DFT results

Within MS2, NbSi<sub>3</sub>C<sub>4</sub> (space group P3m1, #156) is found to have a density of electronic states g(E) within roughly 0.4 eV on either side of the Fermi level of 0.241 states/eV per atom.
Within LDA (VWN), Ir3Te2Se4 (space group Cm) is found to have a density of electronic states g(E) within roughly 0.4 eV on either side of the Fermi level of 0.251 states/eV per atom.
half-Heusler MgCuSn was studied in DFT-LDA, where its density of electronic states g(E) within roughly 0.4 eV on either side of the Fermi level equals 0.324 states/eV per atom.
Within vdW-DF-C09, VNbS<sub>4</sub> (space group P-6m2, #187) is found to have a density of electronic states g(E) within roughly 0.4 eV on either side of the Fermi level of 0.601 states/eV per atom, a spin polarization P close to the Fermi level of -11.10 % and a largest atomic spin magnetic moment of 0.745 μB.
La<sub>2</sub>Zn<sub>6</sub>Sn<sub>2</sub>Ge (space group Amm2, #38) was studied in r2SCAN meta-GGA, where its density of electronic states g(E) within roughly 0.4 eV on either side of the Fermi level equals 0.187 states/eV per atom and its ΔH<sub>mix</sub> relative to La<sub>2</sub>Zn<sub>6</sub>Ge<sub>3</sub> (P-62m) and La<sub>2</sub>Zn<sub>6</sub>Sn<sub>3</sub> (P-62m) equals 7.610 meV/atom.
Within DFT-LDA, Hf<sub>7</sub>ZrC<sub>8</sub> (space group C2/m, #12) is found to have a density of electronic states g(E) within roughly 0.4 eV on either side of the Fermi level of 0.147 states/eV per atom.
Within WC, a neutral Al interstitial in Hf2Al3 (space group Fdd2) (30-atom cell) is found to have a density of electronic states g(E) within roughly 0.4 eV on either side of the Fermi level of 0.438 states/eV per atom.
A nitrogen substitutional on oxygen in CuO (space group P6<sub>3</sub>mc, #186) (substituted fraction x = 1/18) was studied in DFT (PBEsol), where its density of electronic states g(E) within roughly 0.4 eV on either side of the Fermi level equals 1.000 states/eV per atom.
Within WC, Ta<sub>4</sub>MnS<sub>8</sub> (space group P6<sub>3</sub>/mmc, #194) (remark: doubtful) is found to have a density of electronic states g(E) within roughly 0.4 eV on either side of the Fermi level of 0.359 states/eV per atom and a spin polarization P close to the Fermi level of 25.30 %.
Ge<sub>3</sub>Si<sub>2</sub>C (space group P3m1, #156) was studied in PBE+D3(BJ), where its density of electronic states g(E) within roughly 0.4 eV on either side of the Fermi level equals 0.080 states/eV per atom.
A neutral Ni interstitial in Ni (space group Fm-3m) (27-atom cell) was studied in DFT (PBE), where its density of electronic states g(E) within roughly 0.4 eV on either side of the Fermi level equals 1.514 states/eV per atom and its largest atomic spin magnetic moment equals 0.675 μB.
Within vdW-DF-cx, a neutral tungsten-on-tantalum antisite defect in TaWMoP<sub>3</sub> (space group Amm2, #38) (30-atom host supercell) is found to have a density of electronic states g(E) within roughly 0.4 eV on either side of the Fermi level of 0.408 states/eV per atom.
Within r2SCAN meta-GGA, Fe3Co (space group R-3m) is found to have a density of electronic states g(E) within roughly 0.4 eV on either side of the Fermi level of 0.408 states/eV per atom, a spin polarization P close to the Fermi level of -35.39 % and a largest atomic spin magnetic moment of 2.658 μB.
An aluminum substitutional on gallium in Li<sub>2</sub>AuGa (space group F-43m, #216) (substituted fraction x = 1/8) was studied in DFT (PBEsol), where its density of electronic states g(E) within roughly 0.4 eV on either side of the Fermi level equals 0.302 states/eV per atom.
NbSi<sub>2</sub>C<sub>3</sub> (space group I-4m2, #119) was studied in DFT (PBE), where its density of electronic states g(E) within roughly 0.4 eV on either side of the Fermi level equals 0.380 states/eV per atom.
Within r2SCAN meta-GGA, a neutral Zr vacancy in Hf2ZrCN2 (space group Imm2) (30-atom cell) is found to have a density of electronic states g(E) within roughly 0.4 eV on either side of the Fermi level of 0.203 states/eV per atom.
Within DFT (PBEsol), HfTi5N6 (space group C2/m) is found to have a density of electronic states g(E) within roughly 0.4 eV on either side of the Fermi level of 0.401 states/eV per atom.
Hf<sub>2</sub>Zr<sub>2</sub>CN<sub>3</sub> (space group R3m, #160) was studied in optB88-vdW, where its density of electronic states g(E) within roughly 0.4 eV on either side of the Fermi level equals 0.285 states/eV per atom.
Within r2SCAN meta-GGA, neutral hydrogen at an interstitial site in A15 Nb<sub>3</sub>Ge (space group Pm-3n, #223) (32-atom host supercell) (remark: doubtful) is found to have a density of electronic states g(E) within roughly 0.4 eV on either side of the Fermi level of 0.876 states/eV per atom.
Within rev-vdW-DF2, Br substituting for Te (site 7 of 8) in MoW3Te8 (space group Pm) (12.5% Br) is found to have a density of electronic states g(E) within roughly 0.4 eV on either side of the Fermi level of 0.290 states/eV per atom.
A neutral palladium vacancy defect (site 2 of 2) in PtPd<sub>3</sub>Ni<sub>2</sub>Si<sub>3</sub> (space group Amm2, #38) (36-atom host supercell) was studied in r2SCAN meta-GGA, where its density of electronic states g(E) within roughly 0.4 eV on either side of the Fermi level equals 0.237 states/eV per atom.
Within WC, a tin substitutional on aluminum in CsCl-type IrAl (substituted fraction x = 1/16) (remark: doubtful) is found to have a density of electronic states g(E) within roughly 0.4 eV on either side of the Fermi level of 0.355 states/eV per atom.
Within r2SCAN meta-GGA, a neutral Al vacancy in NiAl (space group R-3m) (32-atom cell) is found to have a density of electronic states g(E) within roughly 0.4 eV on either side of the Fermi level of 0.521 states/eV per atom.
Within DFT-LDA, NbW3SSe7 (space group P3m1) (remark: doubtful) is found to have a density of electronic states g(E) within roughly 0.4 eV on either side of the Fermi level of 0.222 states/eV per atom.
GaB2AsSb2 (space group P3m1) was studied in r2SCAN meta-GGA, where its density of electronic states g(E) within roughly 0.4 eV on either side of the Fermi level equals 0.117 states/eV per atom.
Within PBE+rVV10L, NiRuSi<sub>4</sub> (space group P4/mmm, #123) is found to have a density of electronic states g(E) within roughly 0.4 eV on either side of the Fermi level of 0.354 states/eV per atom.
Within r2SCAN meta-GGA, I substituting for Se (8-fold site) in Cu3Se2 (space group Cmm2) (1 in 12) is found to have a density of electronic states g(E) within roughly 0.4 eV on either side of the Fermi level of 0.447 states/eV per atom.
A phosphorus substitutional on carbon (site 2 of 2) in epsilon-Fe2N-type W<sub>2</sub>C (substituted fraction x = 1/9) was studied in DFT-LDA, where its density of electronic states g(E) within roughly 0.4 eV on either side of the Fermi level equals 0.590 states/eV per atom.
C substituting for As (next to 2 Al, 2 Ga and 2 Sc) in ScGaAl2As4 (space group I4/mmm) (1 in 16) was studied in DFT-LDA, where its density of electronic states g(E) within roughly 0.4 eV on either side of the Fermi level equals 0.360 states/eV per atom.
Neutral boron at an interstitial site in LaHg<sub>2</sub> (space group P6/mmm, #191) (36-atom host supercell) was studied in r2SCAN meta-GGA, where its density of electronic states g(E) within roughly 0.4 eV on either side of the Fermi level equals 0.627 states/eV per atom.
Within rSCAN, Nb<sub>2</sub>CN (space group P4/mmm, #123) (remark: doubtful) is found to have a density of electronic states g(E) within roughly 0.4 eV on either side of the Fermi level of 0.444 states/eV per atom.
Within r2SCAN meta-GGA, a tantalum substitutional on niobium (4-fold site) in Nb<sub>3</sub>Ga<sub>2</sub> (space group P4/mbm, #127) (substituted fraction x = 1/18) is found to have a density of electronic states g(E) within roughly 0.4 eV on either side of the Fermi level of 0.387 states/eV per atom.